Calculated properties

[r2SCAN+D3(BJ)] InSnS₃ (P3̄1m, no. 162): cell volume per atom = 24.6 Å³/atom
[optB88-vdW] BaAuAs (P6̄m2, no. 187): cell volume per atom = 28.3 Å³/atom
[PBEsol] SrLu2O4 (Fd-3m): cell volume per atom = 15.6 Å³/atom
[SevenNet-0+D3(BJ) (machine-learned potential)] Bi₄SSeTe₄ (Cm, no. 8): cell volume per atom = 31.3 Å³/atom
[HSEsol] LaRh₂ZnIn₂ (Cccm, no. 66): cell volume per atom = 19.7 Å³/atom
[LDA] SrAgI6 (P-1) (remark: doubtful: it relaxed to a cell whose proportions differ from the given one's by over 8%): cell volume per atom = 37.0 Å³/atom
[PET-OMat-S (machine-learned potential)] HfPd2Ag (P4/mmm): cell volume per atom = 17.1 Å³/atom
[EAM (force field)] Zr2CoNi (P21/m), -0.5% biaxial strain in the (001) plane (remark: doubtful: it relaxed to a cell whose proportions differ from the given one's by over 8%): cell volume per atom = 16.0 Å³/atom
[r2SCAN] Pb₂SnS₂Te (P3m1, no. 156): cell volume per atom = 28.5 Å³/atom
[mBEEF] Cu₂CdSiS₂Se₂ (Fmm2, no. 42), P = 1 GPa: cell volume per atom = 20.6 Å³/atom
[PBEsol] Sr₂AsI (R3̄m, no. 166), uniaxial [11̄00] strain of -1.5%: cell volume per atom = 34.4 Å³/atom
[r2SCAN] LuAgOSe (P4/nmm, no. 129): cell volume per atom = 17.8 Å³/atom